Calculated properties

monoclinic K₂GaBiO₄ [P2/m, no. 10] / r2SCAN / formation energy: -1.54 eV/atom
orthorhombic SnCu [Cmcm, no. 63] / HSE06 (remark: doubtful: it includes the strain energy of another functional's geometry) / energy relative to the P63/mmc structure: 54.41 meV/atom
orthorhombic Na₃VS₂Se₂ [Cmm2, no. 35] / PBEsol / lowest optical phonon at the zone centre (negative if imaginary): 30.85 cm⁻¹ / mean electronic relative permittivity: 2.532 / long-wavelength refractive index (mean over directions): 1.591
Rb4CdP2 [R-3m] / PBEsol / bulk modulus: 16 GPa